DFT-r2SCAN gives Pd2Al3 [P-3m1, No. 164] (D513 structure, in tension along [0001], other stresses relaxed) a minimum phonon frequency over q-points commensurate with a small supercell at a tensile strain of 15% (excluding acoustic modes at Γ, imaginary given as negative) of 1.67 THz.
DFT-r2SCAN gives Ta [Im-3m, No. 229] ((112)[-1-11] shear at a constant hydrostatic pressure of 8 GPa, other stress components relaxed, stress and strain relative to the hydrostatic state) (remark: past the first instability in r2SCAN) a min. phonon freq. (17.5% shear strain, small-supercell q-points, excl. Γ acoustic modes, imaginary if < 0) of -0.77 THz.
DFT-r2SCAN predicts that InP [F-43m] (under a constant hydrostatic pressure of 4 GPa, in tension along [111], other stresses relaxed, stress and strain counted from the hydrostatic state) has a minimum phonon frequency over q-points commensurate with a small supercell at a tensile strain of 10% (excluding acoustic modes at Γ, imaginary given as negative) of 1.73 THz and a minimum phonon frequency over q-points commensurate with a small supercell at a tensile strain of 15% (excluding acoustic modes at Γ, imaginary given as negative) of 1.42 THz.
DFT-r2SCAN gives W [Im-3m, No. 229] (under uniaxial compression along [110], all other stress components relaxed) a lowest phonon frequency at 10% compressive strain (small-supercell wavevectors, translational modes excluded, negative if imaginary) of 3.05 THz.
DFT-r2SCAN predicts that C [Fd-3m, No. 227] (uniaxial tension along [111] superimposed on a constant hydrostatic pressure of 8 GPa, other stress components relaxed, stress and strain relative to the hydrostatic state) has a minimum phonon frequency over q-points commensurate with a small supercell at a tensile strain of 12.5% (excluding acoustic modes at Γ, imaginary given as negative) of 14.05 THz.
DFT-r2SCAN gives Ir [Fm-3m, No. 225] (under uniaxial tension along [210], all other stress components relaxed) (remark: past the first instability in r2SCAN) a minimum phonon frequency over q-points commensurate with a small supercell at a tensile strain of 8.8% (excluding acoustic modes at Γ, imaginary given as negative) of -0.71 THz.
DFT-r2SCAN predicts that Ga2O3 [C2/m] (β-gallia-type structure, axes b < c < a, β = 104°, in shear on (100) along [001], other stresses relaxed) has a min. phonon freq. (21% shear strain, small-supercell q-points, excl. Γ acoustic modes, imaginary if < 0) of 2.74 THz.
DFT-r2SCAN gives Al [Fm-3m, No. 225] (under uniaxial tension along [210], all other stress components relaxed) a minimum phonon frequency over q-points commensurate with a small supercell at a tensile strain of 10% (excluding acoustic modes at Γ, imaginary given as negative) of 1.54 THz.
DFT-r2SCAN gives Ru [P63/mmc] (in compression along [0001], other stresses relaxed) a lowest phonon frequency at 14% compressive strain (small-supercell wavevectors, translational modes excluded, negative if imaginary) of 0.44 THz.
DFT-r2SCAN predicts that GaN [P63mc, No. 186] (wurtzite, uniaxial compression along [2-1-10], all other stress components relaxed) has a lowest phonon frequency at 10% compressive strain (small-supercell wavevectors, translational modes excluded, negative if imaginary) of 2.84 THz and a lowest phonon frequency at 14% compressive strain (small-supercell wavevectors, translational modes excluded, negative if imaginary) of 2.63 THz.
DFT-r2SCAN gives CoSi2 [Fm-3m, No. 225] (C1 fluorite lattice, compression ∥ [110], all other σ_ij = 0) (remark: past the first instability in r2SCAN) a lowest phonon frequency at 6% compressive strain (small-supercell wavevectors, translational modes excluded, negative if imaginary) of -1.04 THz, a lowest phonon frequency at 10% compressive strain (small-supercell wavevectors, translational modes excluded, negative if imaginary) of -3.80 THz, a lowest phonon frequency at 13% compressive strain (small-supercell wavevectors, translational modes excluded, negative if imaginary) of -5.38 THz and a lowest phonon frequency at 20% compressive strain (small-supercell wavevectors, translational modes excluded, negative if imaginary) of -6.84 THz.
DFT-r2SCAN predicts that WSi2 [I4/mmm, No. 139] (C11b lattice, shear plane (110), shear direction [1-11], 8 GPa isotropic pressure maintained, all other σ_ij relaxed, σ and ε taken from the pressurized state) has a min. phonon freq. (21% shear strain, small-supercell q-points, excl. Γ acoustic modes, imaginary if < 0) of 0.98 THz.